A surface S atom (bonded to Ge, and to Hf of the adsorbate; accepting an H bond from S; 0.1 Å below the adsorbate-free surface's top heavy atom) beside the adsorbed product of the step S-H* + Hf(NMe2)4 → S-Hf(NMe2)3* + HNMe2 on Ge(100)-(2×1), with one SH and one H on each dimer, and every SH on the same side of the row (coverage 0.78 per nm²) was studied in r2SCAN ΔSCF on r2SCAN+rVV10 geometries (remark: its lab check passed, but had no case like this; the product may have lower forms), where its core-level S 2p3/2 binding energy (from the vacuum level of the adsorbate-free surface, calibrated to one measured line) equals 166.04 eV.

An S atom (bonded to O and Hf of the surface) of adsorbed atomic S on hydroxylated monoclinic HfO2(-111), with 2.3 terminal OH and 2.3 bridging OH per nm² (coverage 0.76 per nm²) was studied in r2SCAN ΔSCF on r2SCAN+rVV10 geometries (remark: its lab check passed, but had no case like this; a bond of the surface opens), where its core-level S 2p3/2 binding energy (from the vacuum level of the adsorbate-free surface, calibrated to one measured line) equals 167.50 eV.